Calculated properties

Si(100)-2×1 surface saturated with H–Si–Si–OH dimers, all oriented the same way within a row, O atom (in C4H12O4Ti; bonded to C and Ti; one of 2 alike) of reacted Ti(OMe)4 (turned into C4H13O5Ti (with OH from the slab, on Si)), surface coverage 0.85 nm⁻² by r²SCAN+rVV10 (remark: the surface is metastable, as it has a lower form; other products may be lower) => O–C bond length 1.41 angstrom, O–Ti bond length 1.80 angstrom, Δz above the uppermost heavy atom of the adsorbate-free surface 2.9 angstrom
rutile SnO2 (P4_2/mnm), Sn-site Os (Os_{Sn}), spin-polarized, total moment 2 μB at charge state +2 and 3 μB at charge state +1, not the lowest-energy structure but a metastable one at charge state +2 by HISS (remark: such values missed their lab check) => Eem for electron capture at q = +2 (vertical, if radiative) 2.04 eV, vertical photoionization energy for electron emission from charge state +1 3.98 eV, vertical luminescence energy for valence-band hole capture, initial defect charge +1 0.07 eV, vertical hole photoionization energy of the defect in charge state +2 2.01 eV
the gas-phase oxidative addition MoI4 + H2 → MoH2I4 by ωB97M-V//ωB97X-D3(BJ) (remark: this method missed its lab check on activation energies; the saddle lies below the product) => activation enthalpy ΔH‡ at 298 K for the singlet pathway from isolated reactants 115.6 kJ mol⁻¹
ruthenium(0001) carrying a quarter monolayer of oxygen in hcp hollows, (2×2), band of the rock of CH3 bonded to N (the highest in wavenumber of 3 such; one mode per cell) at the reacting site after the step SiMe3(NMe2) → SiMe3* + NMe2*, computational cell 1.0 nm² in area by r²SCAN+rVV10 (remark: not checked against measurements; the product may have lower forms) => infrared intensity per cell for polarization perpendicular to the surface 1.1 km/mol
zincite (ZnO), Zn-site Pt (Pt_{Zn}), total spin moment of 2 μB in the +2 charge state and 1 μB in the +1 charge state by HISS (remark: the spin is unsure; this method missed its lab check) => (+2/+1) CTL above the VBM 1.06 eV, (+2/+1) CTL below the CBM 2.40 eV
alpha-quartz SiO2 (P3221), Mg on Si's site next to interstitial Cu, charge -1, atom: Mg with 4 O at 1.85 to 1.95 Å, part of the defect by HSE06 ΔSCF on r²SCAN geometries (remark: such values missed their lab check, which had only other elements; the frozen core may make Mg's shifts 10 to 20% too large) => Mg 2p BE shift referenced to the magnesium-on-silicon defect with charge -2 1.47 eV
decomposition of surface-bound CH3CH2I to surface-bound C2H5 and I on Mo(110) with 8.9 coadsorbed Cl atoms per nm², slab area 1.12 × 10⁻¹⁴ cm² per cell by harmonic transition-state theory on rev-vdW-DF2 (remark: this method missed its lab check on clean surfaces' barriers; the layer rearranges into a higher form than its reference, and a lower one may exist; the barrier may be too high, as the path starts above the reactants' lowest state; the saddle is mainly another motion than the bond's breaking) => common logarithm of the rate constant of the back reaction in s⁻¹ per site, at 300 °C and unit coverages 4.6
bare, unpassivated (10-10) AlN, C atom (in C6H16NSi; bonded to 3 H and C; C-C 1.54 Å; one of 3 alike) of reacted SiH3(NiPr2) (split into C6H16NSi (on Al and N) and H (on Al)), surface coverage 1.08 nm⁻² by r²SCAN on r²SCAN+rVV10 geometries (remark: other products may be lower) => ground-state q_Bader(C) -0.12 e, Bader atomic charge q(C) in the core-hole final state, hole charge counted -1.17 e, core-hole-induced increase in the adsorbate's Bader electron count (overestimates CT) 0.18, difference between the highest and lowest initial-state C 1s shifts of like atoms 0.27 eV
diamond (C), complex of a N substitutional and a Be substitutional (N_{C}–Be_{C}), charge -1, atom: C with 3 C at 1.51 Å and 1 Be at 1.64 Å, 1.6 Å from the defect by HSE06 ΔSCF on r²SCAN geometries (remark: such values missed their lab check; one k-point can split like atoms by about 0.3 eV) => ΔEB(C 1s) relative to the perfect crystal -3.41 eV
dissociation of adsorbed Ta(CH3O)2(NH2) to adsorbed Ta(CH3O)(NH2) and CH3O on N-terminated ε-TaN(10-11) by harmonic transition-state theory on optB88-vdW//rev-vdW-DF2 (remark: the same calculation in rev-vdW-DF2 missed its lab check on barriers) => log10(kf/s⁻¹) at 200 °C 8.1, log10(kf/s⁻¹) at 300 °C 9.1, log10(kf/s⁻¹) at 400 °C 9.7, common logarithm of the rate constant of the back reaction in s⁻¹ per site, at 300 °C and unit coverages 5.0
4H-SiC (P6_3mc), complex of a Si antisite on the C site and Si-site Mg (Si_{C}–Mg_{Si}), cubic-like C and Si lattice sites, q = +2: m_tot = 2 μ_B, q = +1: m_tot = 1 μ_B, metastable geometry used for q = +1 by HISS (remark: one charge is never the lowest (negative U); it has rearranged away from the named sites; such values missed their lab check) => Eem for electron capture at q = +2 (vertical, if radiative) 0.93 eV, vertical photoionization energy for electron emission from charge state +1 1.72 eV, vertical luminescence energy for valence-band hole capture, initial defect charge +1 1.96 eV, vertical hole photoionization energy of the defect in charge state +2 2.75 eV
amorphous InGaZnO_x (In/Ga/Zn molar ratio 1/3/6), O atom (bonded to 1 Ga and 2 Zn; 2.54 Å from the defect) at an O vacancy holding one H (charge +1; as H on metal; the missing O was bonded to 2 Ga and 1 Zn; nearest metals Ga at 1.8 Å, Ga at 1.8 Å, Zn at 2.6 Å, Zn at 3.2 Å and Ga at 3.4 Å) by r²SCAN (remark: not checked against measurements; a learned potential made the glass; without the cell's charged background, about 0.2 eV higher per unit of positive charge; with the core hole its sign may differ) => O 1s BE shift (initial state only) vs. mean O BE of the defect-free film -0.20 eV, O 1s BE shift (initial state only, same atom, defective minus pristine) 0.29 eV
an interstitial N2 molecule in amorphous In-Ga-Zn oxide (In:Ga:Zn = 5:1:6), mean over sites beside voids by HSE06 + transition-state theory with r²SCAN prefactors (remark: a learned potential made the glass; not checked against measurements; a lower hop is often missed; one hop doesn't show how mobile it is) => lg of the lowest-barrier N2 hop rate in s⁻¹ at 100 °C and charge 0 -10.5, lg of the lowest-barrier N2 hop rate in s⁻¹ at 250 °C and charge 0 -3.7, lg of the lowest-barrier N2 hop rate in s⁻¹ at 400 °C and charge 0 0.0
reaction CO* → C* + O* on Si-terminated NbSi2(10-12) precovered with 13.7 Si per nm², slab area 1.53 × 10⁻¹⁴ cm² per cell by optB88-vdW//rev-vdW-DF2 (remark: the same calculation in rev-vdW-DF2 missed its lab check on clean surfaces' barriers; the surface itself rearranges; the layer has a lower arrangement that the search missed) => reaction barrier measured from the adsorbed reactant 0.75 eV
(-111)-oriented monoclinic HfO2 with a hydroxylated surface holding 2.3 terminal OH, 2.3 bridged OH and 2.3 H2O per square nanometre, surface O atom (bonded to 2 H and Hf; donating an H bond to O; 0.3 Å above the adsorbate-free surface's top heavy atom; one of 2 alike) beside intact adsorbed hexafluoroacetylacetone (enol), surface coverage 0.76 nm⁻² by r²SCAN on r²SCAN+rVV10 geometries (remark: at best metastable, as a reacted form is lower; a bond of the surface opens) => ground-state q_Bader(O) -1.32 e, Bader atomic charge q(O) in the core-hole final state, hole charge counted -0.88 e
ferroelectric Pca2_1 ZrO2(001) film sandwiched between Mo(110) electrodes under short-circuit conditions, 8 cation planes thick, bcc Mo strained to fit the film, abrupt single-domain model, polarization counted from cubic fluorite, with 1/2 H added for each outermost cation at its top interface, polarized toward the top interface by PBEsol on r²SCAN+rVV10 geometries (remark: not checked against measurements; includes any change in the interface's reconstruction) => energy of H addition to the stoichiometric interface, relative to H2 at 0 K, uncorrected -0.71 eV per H added